Computed values

[PBE] R8 Ge, neutral hydrogen at an interstitial site, +1% biaxial strain in the (0001) plane, 32-atom supercell: maximum atomic displacement in the host lattice = 0.474 Å